PBEsol ΔSCF on r2SCAN geometries run on C in No. 227, complex of hydrogen at an interstitial site and sulfur on a lattice site (Hᵢ–S_C), charge -1, atom: S with 1 H at 1.28 Å and 4 C at 1.71 to 1.86 Å, part of the defect (remark: such values missed their lab check, which had only other elements; one k-point can split like atoms by about 0.3 eV) finished: S 2p binding energy minus that of sulfur substituting for carbon in charge state +2 = -6.93 eV
HSE06 ΔSCF on r2SCAN geometries run on cubic SZn, substitutional phosphorus on the sulfur site (P_S), charge +3, atom: S with 1 P at 2.17 Å and 3 Zn at 2.31 to 2.53 Å, 2.2 Å from the defect (remark: such values missed their lab check, which had only other elements) finished: ΔE_B(S 2p) relative to the perfect crystal = 2.17 eV
HSE06 ΔSCF on r2SCAN geometries run on 2H-S₂W, complex of hydrogen at an interstitial site and substitutional molybdenum on the tungsten site (Hᵢ–Mo_W), 2H polytype, at the measured lattice, charge -1, atom: S with 2 W at 2.39 to 2.41 Å and 1 Mo at 2.41 Å, 2.4 Å from the defect (remark: such values missed their lab check, which had only other elements) finished: ΔE_B(S 2p) relative to the perfect crystal = -0.67 eV
PBEsol ΔSCF on r2SCAN geometries run on monoclinic HfO2 in P21/c, S on O's site next to S on O's site, charge +2, on the O site with 3 Hf at 2.04 to 2.14 Å, atom: S with 1 S at 2.07 Å and 5 Hf at 2.42 to 3.32 Å, part of the defect (remark: such values missed their lab check, which had only other elements) finished: S 2p binding energy minus that of sulfur substituting for oxygen in charge state 0 = 2.30 eV